First-principles data

According to AM05, TaLiF3 [P63/mmc, #194] has a density of states N(E) averaged over approximately EF ± 0.2 eV of 0.903 states/eV per atom. At the PBE+D3(BJ) level, Hg2PBr [R-3m, #166] shows a density of states N(E) averaged over approximately EF ± 0.2 eV of 0.323 states/eV per atom and a mean Fermi velocity ⟨vF⟩ of 6.412 10⁵ m/s.